Crystal	Space group	Case	Functional	Remark	Result
alpha-Al2O3	R-3c	Hf on Al's site next to Si on Al's site, in its lowest form at each charge	HSE06 hybrid DFT	the pair may not be bound; its two charges lie on unlike sites or axes; not checked against measurements	transition level above the valence band top at a hydrostatic volume change of -1.5% (+2/0) 5.595 eV; transition level above the valence band top at a hydrostatic volume change of +1.5% (+2/0) 5.402 eV; transition level above the valence band top at -2% biaxial strain in the (001) plane (+2/0) 5.676 eV; transition level above the valence band top at +2% biaxial strain in the (001) plane (+2/0) 5.104 eV; transition level above the valence band top at -1% strain under uniaxial stress along [100] in the most favourable orientation (+2/0) 5.535 eV; transition level above the valence band top at +1% strain under uniaxial stress along [100] in the most favourable orientation (+2/0) 5.437 eV
4H-SiC	P63mc	C on Si's site next to N on C's site, in its lowest form at each charge	HSE06 hybrid DFT	not checked against measurements	transition level above the valence band top at a hydrostatic volume change of -1.5% (0/-1) 2.807 eV; transition level above the valence band top at a hydrostatic volume change of +1.5% (0/-1) 2.789 eV; transition level above the valence band top at -2% biaxial strain in the (001) plane (0/-1) 2.732 eV; transition level above the valence band top at +2% biaxial strain in the (001) plane (0/-1) 2.667 eV; transition level above the valence band top at -1% strain under uniaxial stress along [100] in the most favourable orientation (0/-1) 2.725 eV; transition level above the valence band top at +1% strain under uniaxial stress along [100] in the most favourable orientation (0/-1) 2.750 eV